Simulation summary

Q: What does DFT-HSE06 give for a Rh atom occupying a Sn lattice site in rutile O2Sn in P4_2/mnm, No. 136 (charge 0, spin 1/2, about D2h symmetry, nucleus: Sn with 6 O at 2.06 to 2.07 Å, 4.76 Å from the atom with the most spin, mean of 4 alike) (remark: the isotropic part lacks core polarization)?
A: The principal ¹¹⁹Sn hyperfine value (smallest in size) is 0.82 MHz, the principal ¹¹⁹Sn hyperfine value (middle in size) is 1.61 MHz and the principal ¹¹⁹Sn hyperfine value (largest in size) is 1.66 MHz.

Q: What does DFT-r2SCAN give for an O atom (bonded to 3 In and 1 Zn; 2.92 Å from the defect) at an O vacancy holding one H (charge -1; as H on metal; the missing O was bonded to 3 In and 1 Zn; nearest metals In at 2.1 Å, In at 2.1 Å, Zn at 2.2 Å, In at 2.6 Å and Zn at 3.7 Å) in amorphous In-Ga-Zn oxide (In:Ga:Zn = 10:1:1) (remark: such values missed their lab check; a learned potential made the glass; it may ionize in a larger cell; metals trap two of the electrons, and in HSE06 such forms are almost never as stable as charge +1)?
A: The quadrupole coupling C_Q of ¹⁷O is 2.75 MHz and the field-gradient asymmetry η is 0.21.